Crystal  Space group  Functional  Permittivity at 633 nm (ε1)  Permittivity at 633 nm (ε2)
Sc2VInC  P4/mmm  r2SCAN  9.2  18
monoclinic Pt$_{4}$Pd$_{2}$Mg  C2/m, no. 12  r2SCAN  -17  24